Computed values

With ωB97X-D3(BJ), we obtain for the gas-phase reaction TiCl<sub>4</sub> + CH<sub>3</sub>OH → Ti(CH<sub>3</sub>O)Cl<sub>3</sub> + HCl an entropy of the singlet transition state relative to the separated reactants at 298 K and 1 bar of -141.9 J/(mol K) and a change in zero-point energy on going from the free reactants to the singlet transition state of -10.1 kJ/mol.